DFT results

| crystal | space group | system | theory | remark | result |
|---|---|---|---|---|---|
| Zr2Ta2WC5 | C2/m | neutral H interstitial, 30-atom cell | PBEsol | - | density of electronic states g(E) within roughly 0.4 eV on either side of the Fermi level 0.319 states/eV per atom |
| Y3Sc2InN6 | P2/m | neutral Sc-on-Y antisite (site 2 of 2), 24-atom cell | GW (G0W0 from PBE) | - | calculated maximum gap around the Fermi energy 1.173 eV; calculated HOMO-LUMO gap 1.173 eV |
| Pb2SnS3 | Pmmn | (100) surface, 12.4 Å film | HSE06 | - | ionisation energy 4.62 eV |
| ZrPtIn | F-43m, cubic | neutral Pt-on-In antisite defect (Pt_In), 24-atom host supercell | SCAN+rVV10 | - | density of electronic states g(E) within roughly 0.4 eV on either side of the Fermi level 1.090 states/eV per atom |
| fluorite-type PtSn2 | Fm-3m | Ga substituting for Pt, 1 in 8 | r2SCAN+SOC | doubtful | density of electronic states g(E) within roughly 0.4 eV on either side of the Fermi level 0.389 states/eV per atom |
| CdZn4Se4Te | R3m, rhombohedral | (11-20) facet, film thickness 8.2 Å | HSE06 | - | calculated lowest direct band-gap energy E_dir 2.448 eV |
| HgTl4S2 | P-1, triclinic | (1 0 0) facet, film thickness 11.6 Å | vdW-DF-C09 | doubtful: it includes the strain energy of another functional's geometry | γ_surf 0.35 J/m² |
| Ta4AlSi | P4/mcc, tetragonal | - | WC | - | density of electronic states g(E) within roughly 0.4 eV on either side of the Fermi level 0.600 states/eV per atom |
| W3Se2Te4 | P3m1, trigonal | Ta on the W site (Ta_W) (site 2 of 3), 1 of 12 replaced | rVV10 | doubtful | total spin magnetic moment of the cell 0.119 Bohr magnetons; maximum atom-resolved spin moment 0.018 Bohr magnetons |
| AgHg2BSe4 | I-4, tetragonal | (1 0 0) facet, film thickness 14.4 Å | r2SCAN | - | electron affinity 5.17 eV |
| barytocalcite BaCaC2O6 | - | (0 1 0) facet, film thickness 5.2 Å | BEEF-vdW | - | electron affinity 2.82 eV |
| BaSn2Te3 | P-1, triclinic | (0 1 0) facet, film thickness 20.9 Å | PBEsol | - | electron affinity 4.64 eV |
| Fe6Co | R-3m, rhombohedral | - | PBEsol+SOC | - | calculated band gap 0.00 eV |
| SrZnOTe | Cmc21, orthorhombic | (1 0 0) facet, film thickness 6.4 Å | HSE06 | - | calculated band gap 3.10 eV |
| HgZn5S6 | P3m1, trigonal | Bi on the S site (Bi_S) (site 5 of 6), 1 of 24 replaced | BEEF-vdW | doubtful: the moment doesn't fit the electron count, so bands are partly filled on this k-mesh | total spin magnetic moment of the cell 0.553 Bohr magnetons; maximum atom-resolved spin moment 0.166 Bohr magnetons |
| Mg6Si2N | Fm-3m, cubic | - | AM05 | - | density of electronic states g(E) within roughly 0.4 eV on either side of the Fermi level 0.347 states/eV per atom |
| Ba2MoW5Se6 | Pm, monoclinic | - | PBEsol | - | calculated band gap 0.00 eV |
| La2YP2 | P4/mbm, tetragonal | - | vdW-DF-cx | doubtful: it includes the strain energy of another functional's geometry | ΔHf -1.31 eV/atom |
| Sr4BiBr5 | C2/m, monoclinic | (1 0 0) facet, film thickness 9.2 Å | HSE06 | - | γ_surf 0.14 J/m² |
| TaNi6Cu5 | P2/m | (001) surface, 6.1 Å film | HSE06 | doubtful: it includes the strain energy of another functional's geometry | γ_surf 1.56 J/m² |
| Y2Pt4InAl | P-3m1, trigonal | (10-10) facet, film thickness 11.5 Å | HSE06 | - | work function φ 3.69 eV |
| V2RhPd2 | I4/mmm, tetragonal | (1 1 0) facet, film thickness 7.6 Å | r2SCAN | - | mean nearest-neighbor separation 2.529 Å; slab thickness d between the centres of the outermost atoms 5.965 Å; minimum nearest-neighbour distance 2.418 Å |
| TlSe-type InGaTe2 | I4/mcm, tetragonal | Sn on the In site (Sn_In), 1 of 8 replaced | PBEsol | doubtful: the cell's symmetry or starting geometry may have kept it from a lower structure | ΔE_sub 0.39 eV |
| Ir2Rh | I4/mmm, tetragonal | (1 0 0) facet, film thickness 5.4 Å | r2SCAN | - | γ_surf 3.06 J/m² |
| Mg2PbGe3Sn2Se8 | C2/m, monoclinic | - | PET-OMat-S (machine-learned potential) | - | θD from elastic constants 255.2 K |
| BaRuCoO5 | C2/c, monoclinic | (1 1 0) facet, film thickness 10.4 Å | WC | doubtful | density of electronic states g(E) within roughly 0.2 eV on either side of the Fermi level 0.652 states/eV per atom; DOS spin polarization near EF -23.35 %; maximum atom-resolved spin moment 2.462 Bohr magnetons |
| CdHg2Zn5S8 | P3m1, trigonal | Cl on the S site (Cl_S) (site 5 of 8), 1 of 24 replaced | r2SCAN+D3(BJ)-ATM | - | ΔE_sub 1.03 eV |
| D019 Ti3In | P63/mmc, hexagonal | Ge on the Ti site (Ge_Ti), 1 of 18 replaced | OFR2 | - | density of electronic states g(E) within roughly 0.4 eV on either side of the Fermi level 1.194 states/eV per atom |
| Li2CdSiSe2STe | Cm | - | LDA | doubtful: it includes the strain energy of another functional's geometry | mixing enthalpy with respect to Cm Li2CdSiSe3Te and Cm Li2CdSiS3Te -4.462 meV atom⁻¹ |
| Ca2Pt2In | C2/c, monoclinic | (0 1 0) facet, film thickness 8.5 Å | PBEsol | - | density of electronic states g(E) within roughly 0.2 eV on either side of the Fermi level 0.451 states/eV per atom |
| Ti2CuAl3 | P3m1 | - | r2SCAN | - | density of electronic states g(E) within roughly 0.4 eV on either side of the Fermi level 0.668 states/eV per atom |
| Ag2HgBr4 | I-42m | - | r2SCAN+SOC | - | effective mass of electrons 0.31 m_0 |